N12-SX run on rhombohedral Cd2Zn2S3Te in R3m, #160, (11-20) surface plane, t_film = 10.1 Å finished: electron affinity = 3.4 eV
DFT (LDA) run on orthorhombic Hg3STe2 in Imm2, #44, (010) surface plane, t_film = 6.7 Å finished: electron affinity = 4.6 eV